Formula  System  Method  Result
the second transition state in the aqueous cleavage of the Sc-O bond of Sc(OH)2(H2O)-OSc(OH)2(H2O) (a cluster model of Sc2O3) by HCl  3 further explicit waters, etchant at 1 mol/L, its parts already together, a path on which the metal first binds the new group; at this point: Sc-O breaks  B3LYP-D4/C-PCM  Sc–O distance to the leaving group 3.249 Å; magnitude of the imaginary vibrational frequency 104 cm^-1
reaction intermediate for cleavage of the Sc–O bond in ScF2(H2O)-OSc(OH)2(H2O) (Sc2O3 cluster model) by HF in aqueous solution  3 further explicit waters, etchant at 1 mol/L, a path on which the metal first binds the new group; at this point: with the bond whole and a new group other than water on the metal  B3LYP-D4/C-PCM  Sc–O distance to the leaving group 2.106 Å
transition state 2 for aqueous-phase rupture of the Sc–O bond by F⁻ in a Sc(OH)2(H2O)-OSc(OH)2(H2O) cluster representing Sc2O3  3 further explicit waters, etchant at 1 mol/L, a path on which the metal first binds the new group; at this point: Sc-O breaks  B3LYP-D4/C-PCM  Sc–O distance to the leaving group 3.085 Å; magnitude of the imaginary vibrational frequency 74 cm^-1
the second intermediate in the aqueous cleavage of the Sc-O bond of Sc(OH)2(H2O)-OSc(OH)2(H2O) (a cluster model of Sc2O3) by HF  3 further explicit waters, etchant at 1 mol/L, a path on which the metal first binds the new group; at this point: with the bond whole and a new group other than water on the metal  B3LYP-D4/C-PCM  Sc–O distance to the leaving group 2.370 Å; scandium–fluorine distance in the new bond 1.937 Å; entering group–reaction centre–leaving group bond angle 87 deg
gaseous Sc(OiPr)3  -  PBE0-D3(BJ)  r(Sc-O) between the central atom and the ligand 1.870 Å; q(Sc) of the central atom, IAO 1.41 e; QTAIM atomic charge q(Sc) at the central atom 2.10 e
transition state 2 for aqueous-phase rupture of the Sc–O bond by F⁻ in a Sc(OH)F(H2O)-OSc(OH)2(H2O) cluster representing Sc2O3  3 further explicit waters, etchant at 1 mol/L, a path on which the metal first binds the new group; at this point: Sc-O breaks  B3LYP-D4/C-PCM  Sc–O distance to the leaving group 3.123 Å; magnitude of the imaginary vibrational frequency 92 cm^-1
gas-phase reaction ScCl3 + HCOOH → Sc(HCOO)Cl2 + HCl  -  ωB97X-D3(BJ)  distance between the newly bonded Sc and O atoms in the first product 2.09 Å; MBO of the newly formed Sc–O bond in product 1 1.10; first product's Hirshfeld charge on scandium 0.67 e; new H–Cl bond length in the second product 1.28 Å; Mayer bond order of the second product's new hydrogen–chlorine bond 0.99